## SiOCH model surface of methylated a-SiO2 (2.8 Si-CH3/nm², 1.4 OH/nm²), bis(dimethylamino)dimethylsilane adsorbed, surface cell area 1.45 nm²
r2SCAN+rVV10 results
remark: one patch of a glass that a learned potential made; the slab may have a lower form
change in the cell's dipole moment on adsorption (positive if its positive end points outward): 0.40 e Å
zero-point correction to the adsorption energy: 0.04 eV
harmonic entropy of adsorption (250 °C, 1 bar): -195 J/(mol K)